Computed values

Q: What does r2SCAN+rVV10 give for InSi2P (#31)?
A: The computed bandgap is 0.80 eV.

Task: estimate the DFT-r2SCAN result for Cs3CuZnTe2I2 (#119).
Answer: E_f -1.16 eV per atom

Q: What does r2SCAN with the gap of HSE06, with independent particles give for K8Ba4Y4Se11SI3Br (P21/m) (gap: HSE06, wavelength: 193, period: 100, width: 28, height: 150)?
A: The index of refraction of the film at 193 nm is 2.21 and the film extinction coefficient at 193 nm is 1.17.

Task: estimate the r2SCAN+rVV10 result for Tl2PtAs4Se8 (P-1) (remark: with spin-orbit coupling).
Answer: formation energy with respect to competing phases 52 meV/atom

Task: estimate the DFT-r2SCAN result for Mg2Al3Si5 (#6).
Answer: cell volume per atom 18.8 Å³/atom

Q: What does DFT-HSE06 give for ordered Ga0.2Al0.8P (#8)?
A: The E_f is -0.69 eV per atom.

In the lab, AlN (P63mc) shows a band gap of 6.28 eV (hexagonal, 0 K).
Q: What does DFT-r2SCAN give for wurtzite AlN (P63mc)?
A: The computed direct band gap is 4.93 eV.

Task: estimate the DFT-r2SCAN result for Zr2OsPtSb2 (#115).
Answer: modulus of elasticity in shear 71 GPa and Young's modulus E 185 GPa

Q: What does DFT-r2SCAN give for the (301) surface of BaCu2Zn9 (#141)?
A: The E_surf is 1.14 J m⁻².

Task: estimate the DFT-r2SCAN result for Pt3Ga2 (R-3m).
Answer: calculated density 14.37 g cm⁻³, formation energy with respect to competing phases 13 meV/atom, E_coh per atom 5.15 eV per atom and total DOS at the Fermi energy 0.26 per eV per atom

Q: What does DFT-HSE06 give for ordered Cs0.5K0.5SnSb (#156)?
A: The computed bandgap is 0.66 eV.

Experimentally, ZnSnP2 (I-42d) has an electronic permittivity of 8.08 (chalcopyrite, 300 K).
Q: What does DFT-r2SCAN give for chalcopyrite ZnSnP2 (I-42d)?
A: The electronic part of the relative permittivity at the r²SCAN level is 10.53.

Q: What does r2SCAN+U give for double perovskite Bi2NiMnO6 (#14)?
A: The bulk modulus B is 144 GPa.

Q: What does DFT-r2SCAN give for the (010) surface of Pd3Si2 (P21/m)?
A: The vacuum work function is 4.83 eV.

Task: estimate the DFT-r2SCAN result for Na2CoF4 (#55).
Answer: E_f -2.67 eV per atom

Task: estimate the DFT-r2SCAN result for the (11-23) surface of MgZn4InGaO8 (R3m).
Answer: E_surf 1.32 J m⁻²